A tungsten-on-hafnium substitution in monoclinic hafnia (charge +2, atom: Hf with 7 O at 2.03 to 2.21 Å, 3.9 Å from the defect) was studied in r2SCAN meta-GGA, where its Bader charge of Hf (ground state) equals 2.67 e and its change in the Bader charge of Hf (from the perfect crystal) equals 0.02 e.